Simulation summary

orthorhombic RbAgSc₂Se₄ [Cmcm]
functional: r2SCAN+rVV10
energy of formation: -1.49 eV/atom

AgBr [P3m1]
functional: HSE
energy of formation: -0.45 eV/atom
observed: AgBr (II): formation enthalpy -23.78 kcal/mol (298 K)

Ac2ThN2H4 [I-4m2]
functional: r2SCANh
energy of formation: -1.11 eV/atom

SrNiPd4Sb3 [Cmc21], no spin
functional: r²SCAN
energy of formation: -0.58 eV/atom